Calculated properties

Na1 O6 U1 V1 (P2₁/c) was studied in DFT (r2SCAN), where its distance to the next valence band equals 0.00 eV. Within DFT (r2SCAN), ZnSnSi4O10 (P4/ncc) is found to have a distance to the next valence band of 0.00 eV.